Within r²SCAN+rVV10, Co-substituted ZnO in the rocksalt structure (Co cation-site fraction 16.7%) (unstressed, disorder represented by a single Zn₄₀Co₈O₄₈ quasirandom cell) is found to have a mean Bader net atomic charge on zinc of 1.34 e, a mean Bader net atomic charge on cobalt of 1.33 e and a mean Bader net atomic charge on oxygen of -1.34 e.